Calculated properties

the third intermediate in the aqueous cleavage of the Si-Si bond of SiF3-SiH2PH2 (a cluster model of phosphorus-doped silicon) by HF2⁻ (3 further explicit waters, etchant at 1 mol/L, associative path; at this point: with the bond broken and a new group on the center) was studied in ωB97M-V/SMD//B3LYP-D4, where its intrinsic atomic orbital partial charge on the central silicon atom equals 2.10 e and its q_IAO(leaving Si) equals -0.19 e.
Within ωB97M-V/SMD//B3LYP-D4, the fourth transition state in the aqueous cleavage of the Si-Si bond of Si(SiH3)F2-SiH3 (a cluster model of silicon) by F⁻ (6 further explicit waters, etchant at 1 mol/L, associative path; at this point: 2 H transfers) is found to have an intrinsic atomic orbital partial charge on the central silicon atom of 1.64 e and a q_IAO(leaving Si) of -0.13 e.
the second intermediate in the aqueous cleavage of the Si-Si bond of Si(OH)3-Si(OH)3 (a cluster model of silicon) by HF2⁻ (3 further explicit waters, etchant at 1 mol/L, associative path; at this point: with the bond broken and a new group on the center) was studied in ωB97M-V/SMD//B3LYP-D4, where its intrinsic atomic orbital partial charge on the central silicon atom equals 1.98 e, its q_IAO(leaving Si) equals 0.94 e and its Wiberg bond index (WBI) for the new Si-F bond equals 0.61.
the second intermediate in the aqueous cleavage of the Si-Si bond of SiH(OH)-Si on an edge of a ten-atom cage cut from silicon and capped with H, as on a (100) face (a cluster model of silicon) by NH2O⁻ (3 further explicit waters, etchant at 1 mol/L, associative path; at this point: with the bond broken and a new group on the center) was studied in ωB97M-V/SMD//B3LYP-D4, where its intrinsic atomic orbital partial charge on the central silicon atom equals 1.22 e and its q_IAO(leaving Si) equals -0.41 e.